First-principles data

Formula, System, Functional, Remark, Shift of the onset of the O K-edge absorption (relative to the same atom without the defect) [eV], Shift of the centroid of the O K-edge absorption (relative to the same atom without the defect) [eV]
amorphous In-Ga oxide (In:Ga = 1:5), "O atom (of a hydroxyl; neighbours Ga at 1.87 Å (which has 4 O), Ga at 1.99 Å (5 O); H at 0.969 Å; 0.97 Å from the defect) at interstitial H (charge +1; as a hydroxyl; nearest metals Ga at 2.4 Å, Ga at 2.5 Å, Ga at 2.6 Å, Ga at 3.0 Å and Ga at 3.4 Å)", LAK with a full core hole on r2SCAN geometries, such values missed their lab check; a learned potential made the glass, 1.38, 0.62
non-crystalline In-Zn oxide of metal composition In:Zn = 5:1, "O atom (of a hydroxyl; neighbours In at 2.23 Å (which has 5 O), In at 2.23 Å (5 O), In at 2.27 Å (6 O); H at 0.988 Å; 0.99 Å from the defect) at interstitial H (charge +1; as a hydroxyl; nearest metals In at 2.6 Å, In at 2.8 Å, In at 2.9 Å, In at 2.9 Å and In at 3.1 Å)", r2SCAN with half a core hole, such values missed their lab check; a learned potential made the glass, 2.44, 1.57
amorphous InGaZnO4 generated with a cooling rate of 3 K/ps, "O atom (neighbours Ga at 1.81 Å (which has 4 O), In at 2.13 Å (6 O), In at 2.20 Å (5 O), In at 2.63 Å (5 O); 2.5 Å from the defect) at an O vacancy (charge 0; the missing O was bonded to 2 In and 1 Ga; nearest metals Ga at 1.5 Å, In at 1.8 Å, In at 2.4 Å, Zn at 3.2 Å and Zn at 3.2 Å)", r2SCAN with half a core hole, such values missed their lab check; a learned potential made the glass, -0.27, -0.19
"amorphous multicomponent oxide with In, Ga and Zn cations in a mole ratio of 3:1:2", "O atom (of a hydroxyl; neighbours In at 2.25 Å (which has 5 O), In at 2.27 Å (5 O), In at 2.51 Å (7 O); H at 0.979 Å; 0.98 Å from the defect) at interstitial H (charge +1; as a hydroxyl; nearest metals Zn at 2.5 Å, In at 2.5 Å, In at 2.8 Å, In at 2.9 Å and Ga at 2.9 Å)", LAK with a full core hole on r2SCAN geometries, such values missed their lab check; a learned potential made the glass, 2.12, 0.67